Computed values

The reaction [C4H9S]* + ZrCl4 → Cl* + [C4H9S]ZrCl3 at a full inhibitor layer of butanethiol (bound by BuSH + OH* → C4H9S* + H2O; 3.3 per nm²), less one molecule per cell, on amorphous HfO2 with 6.7 OH per nm² (1.19 nm² cell) was studied in optB88-vdW//r²SCAN+rVV10 (remark: not checked against measurements; from a constrained structure, not a true saddle; one patch of a glass that a learned potential made), where its transition-state energy relative to the separated reactants equals -1.12 eV and its energy barrier with respect to the adsorbed state equals 0.60 eV. Within rev-vdW-DF2//r²SCAN+rVV10, the reaction Ru(acac)3 → Ru(acac)2* + acac* (Ru(acac)3 = tris(acetylacetonato)ruthenium) at a full inhibitor layer of aniline (bound by aniline → C6H6N* + ½ H2; 1.9 per nm²), less one molecule per cell, on bare ruthenium(0001) (1.57 nm² surface unit cell) (remark: not checked against measurements) is found to have a transition-state energy relative to the separated reactants of -1.65 eV, an energy barrier with respect to the adsorbed state of 0.90 eV and a ΔETS, inhibited minus uninhibited surface, each at its best site of 1.47 eV. The reaction MoF6 → MoF5* + F* at a full inhibitor layer of ethanol (bound by EtOH → C2H5O* + ½ H2; 6.7 per nm²), less one molecule per cell, on bare tungsten(110) (1.48 nm² surface unit cell) was studied in r²SCAN+rVV10 (remark: not checked against measurements; from a constrained structure, not a true saddle; the inhibitors move aside, over an unknown barrier; the reference layer relaxed to a lower form; the top may be a constrained point on the way into the layer), where its transition-state energy relative to the separated reactants equals -1.25 eV and its ΔETS, inhibited minus uninhibited surface, each at its best site equals 2.00 eV. The reaction [C4H9S]* + AlHMe2 → Me* + [C4H9S]AlHMe (AlHMe2 = hydridodimethylaluminium) at a full inhibitor layer of butanethiol (bound by BuSH → C4H9S* + ½ H2; 5.6 per nm²) on TiN (100), bare (1.78 nm² surface unit cell) was studied in optB88-vdW//r²SCAN+rVV10 (remark: not checked against measurements; other bonds change too; the reference layer relaxed to a lower form; the top may be a constrained point on the way into the layer), where its transition-state energy relative to the separated reactants equals 0.81 eV.